monoclinic CuSrGe2 (P2_1/m, #11)
functional: PET-MAD-S 1.6 (machine-learned potential)
volume: 20.6 Å³ per atom

CrI3 (chromium(III) iodide), substitutional Mn on the Cr site in a sheet, 1-in-8 replacement
functional: HSE06
IP: 6.34 eV

Mn2AlB2 MAB phase (Cmmm), W substituting for Mn, 1 in 10
functional: PBEsol+DMFT
max. long-lived d moment (PM state): 0.620 μB
maximum instantaneous local moment of a d shell: 1.911 μB

monoclinic WO2F2 (tungsten dioxydifluoride) (Cc, #9), two-dimensional crystal, 1 ML
functional: r2SCAN+rVV10
mean nearest-neighbour distance: 1.808 angstrom
thickness d from the bottommost to the topmost atom: 3.659 angstrom
cell length a: 3.872 angstrom
cell parameter along the b axis: 7.667 angstrom

orthorhombic FeCu2SiSe4 (Fmm2, #42)
functional: PBEsol
cell length a: 7.740 angstrom
cell parameter along the b axis: 7.745 angstrom
c-axis length: 10.86 angstrom

cubic titanium(IV) sulfide, substitutional Se on the Ti site, 1-in-16 replacement
functional: PBEsol
cell length a: 9.656 angstrom
doped-site bond distance d_avg, averaged over the 6 nearest neighbours: 2.441 angstrom
volumetric strain based on volume per atom: 1.174 %

hexagonal Nb (niobium metal) (P6_3/mmc, #194), (10-10) facet, 4.7 Å thick layer
functional: r2SCAN+rVV10
surface energy per unit area: 2.45 J m⁻²
experimental value: Nb (Im-3m): mean surface energy = 2.1 J/m² (high temperature, printed temperature unit doubtful)

trigonal Ti3CAsN (P-3m1, #164), neutral Ti vacancy (next to 3 C), cell size N_atoms = 48
functional: PBEsol+DMFT
max. long-lived d moment (PM state): 0.116 μB
maximum instantaneous local moment of a d shell: 1.549 μB

Ti2TaNb3Mo10 (Pmmm)
functional: r2SCAN
E_form: -0.12 eV per atom

monoclinic VW3S4Se4 (Cm, #8), neutral S antisite on the Se site (site 4 of 4), cell size N_atoms = 24
functional: r2SCAN
D(E) averaged from about 0.4 eV below to about 0.4 eV above E_F: 0.279 states/eV per atom

Ca2FeN2 (C2/m), (001) surface, 22.5 Å film
functional: HSE06
remark: not the ground state
maximum spin magnetic moment on a single atom: 2.693 μB

orthorhombic CdCaBaSb2 (Cmc2_1, #36), substitutional Hg on the Cd site, 1-in-6 replacement
functional: r2SCAN
computed largest energy gap near the Fermi level: 0.624 eV
computed E_LUMO − E_HOMO: 0.624 eV